Calculated properties

The reaction MoOCl4 → MoOCl4* (in which the surface's O-H bond parts) on OH-terminated amorphous HfO2 (6.7 OH nm⁻²) (1.19 nm² cell) was studied in optB88-vdW//r2SCAN+rVV10 (remark: not checked against measurements; one patch of a glass that a learned potential made; other bonds change too), where its final-state energy with products adsorbed, relative to reactants at infinite separation equals -2.11 eV.
The reaction [CHO2]* + Mo(CO)6 → [CHO2]Mo(CO)5* + CO at a full inhibitor layer of HCOOH (bound by HCOOH → CHO2* + ½ H2; 5.6 per nm²) on bare TiN(100) (1.78 nm² cell) was studied in rev-vdW-DF2//r2SCAN+rVV10 (remark: not checked against measurements), where its final-state energy with products adsorbed, relative to reactants at infinite separation equals 1.00 eV and its energy of the separated products relative to the separated reactants equals 1.19 eV.
The reaction Si-H* + Hf(MeCp)2Me(OMe) → Si-Hf(MeCp)2(OMe)* + CH4 (Hf(MeCp)2Me(OMe) = methoxo(methyl)bis(methylcyclopentadienyl)hafnium) on α-cristobalite SiO2(101) with 4.9 Si-H per nm² (1.63 nm² cell) was studied in rev-vdW-DF2//r2SCAN+rVV10 (remark: not checked against measurements), where its final-state energy with products adsorbed, relative to reactants at infinite separation equals -0.95 eV, its energy of the separated products relative to the separated reactants equals -0.80 eV and its reaction energy for desorption of the gaseous product equals 0.15 eV.